Compound & Space group & Case & Functional & Remark & Result \\
\hline
orthorhombic Mn$_{6}$CrTi$_{5}$ & Immm, No. 71 & under 10 GPa & r2SCAN & - & longest center-to-vertex distance in the Mn coordination polyhedron 3.008 Å; volume change -4.294 % \\
monoclinic C$_{8}$H$_{7}$SbO$_{2}$ & P2$_{1}$, No. 4 & - & PBE0+SOC & - & theoretical energy gap 3.92 eV \\
CaLa2Zn6 & P6/mmm & +0.75% uniaxial strain along [0001] & mBEEF & - & density of states N(E) averaged over approximately E$_{F}$ ± 0.2 eV 0.755 states/eV per atom \\
orthorhombic Ni$_{5}$Zn & Cmmm, No. 65 & under uniaxial strain of -3% in the [100] direction & HSE06 & - & theoretical energy gap 0.00 eV \\
tetragonal BiNiPbF & P4/nmm, No. 129 & under uniaxial strain of +1.5% in the [001] direction & WC & - & theoretical energy gap 0.00 eV \\
CH8N4O4S & P-1 & at 1 GPa & r²SCAN+D3(BJ) & doubtful & electron effective mass m* 5.00 m0 \\
orthorhombic Nb$_{3}$B$_{4}$ & Immm, No. 71 & biaxially strained by +1% in the (100) plane & r2SCAN & - & density of states N(E) averaged over approximately E$_{F}$ ± 0.2 eV 0.287 states/eV per atom; strain-induced change in total energy 3.916 meV per atom; average of the two in-plane principal stresses (tension taken as positive) 5.859 GPa \\
tetragonal Ga$_{2}$Zn$_{2}$Sr & P4/nmm, No. 129 & - & MACE-MPA-0 (machine-learned potential) & - & C$_{44}$ 32.39 GPa; ν (Hill average) 0.251; v$_{L}$ (polycrystal) 3.770 km/s; isotropic aggregate V$_{S}$ 2.174 km/s; Debye temperature Θ$_{D}$ from the average sound velocity 260.7 K \\
SrZnGe2O6 & R-3 & - & rigid-ion Morse (force field) & - & C$_{44}$ 18.38 GPa; ν (Hill average) 0.288; v$_{L}$ (polycrystal) 5.751 km/s; isotropic aggregate V$_{S}$ 3.138 km/s; Debye temperature Θ$_{D}$ from the average sound velocity 437.7 K \\
triclinic Ta$_{2}$Sb$_{2}$SO & P-1, No. 2 & - & HSE06 & - & theoretical energy gap 0.00 eV \\
tetragonal PdFeHf$_{2}$P$_{2}$ & P-4m2, No. 115 & - & r2SCAN & - & C$_{13}$ 131.7 GPa; C$_{33}$ 207.7 GPa; C$_{44}$ 74.16 GPa; ν (Hill average) 0.325; v$_{L}$ (polycrystal) 5.088 km/s; isotropic aggregate V$_{S}$ 2.590 km/s \\
rhombohedral ordered MgSe$_{0.8}$Te$_{0.2}$ & R3m, No. 160 & - & PET-MAD-S 1.6 (machine-learned potential) & - & C$_{44}$ 14.65 GPa; ν (Hill average) 0.334; v$_{L}$ (polycrystal) 4.441 km/s; isotropic aggregate V$_{S}$ 2.216 km/s; Debye temperature Θ$_{D}$ from the average sound velocity 244.5 K \\
PbCO3 & Pmmn & - & LDA & - & electron effective mass m* 1.44 m0 \\
Ni2Pd4Ge3 & Amm2 & -1% biaxial strain in the (001) plane & SG4 & - & density of states N(E) averaged over approximately E$_{F}$ ± 0.2 eV 0.323 states/eV per atom \\
hexagonal VTe$_{2}$ & P6$_{3}$mc, No. 186 & biaxially strained by +2.25% in the (0001) plane & r²SCAN+rVV10 & - & density of states N(E) averaged over approximately E$_{F}$ ± 0.2 eV 0.754 states/eV per atom; spin polarisation near the Fermi level 73.56 %; max. atomic spin moment m$_{s}$ 1.637 μB \\
monoclinic Ti$_{2}$ZrSrO$_{7}$ & C2, No. 5 & - & PBEsol & - & electron effective mass m* 1.99 m0 \\